| crystal | space group | functional | result |
|---|---|---|---|
| Na2CrSiO4(CO3) | P21/m | r2SCAN+U | hole mass (along b) 1.8 m_e; hole mass (along a) 5.6 m_e |
| monoclinic Ca2(OH)2IBr | Cm, no. 8 | DFT (r2SCAN) | field gradient Vzz (I) -6.24 ×10²¹ V/m²; field gradient's asymmetry (I) 0.99; quadrupole coupling size (I) 104 MHz; highest NQR line (I) 27.5 MHz; field gradient Vzz (Br) 0.89 ×10²¹ V/m²; field gradient's asymmetry (Br) 0.86 |
| orthorhombic ZnScInS4 | Imma, no. 74 | hybrid DFT (HSE06) | computed least direct gap 2.38 eV; computed band gap with spin-orbit coupling 2.37 eV |
| orthorhombic lithium orthotantalate | Pmn21, no. 31 | r2SCAN + spin-orbit coupling | valence spin splitting 58 meV; conduction spin splitting 0.00 meV |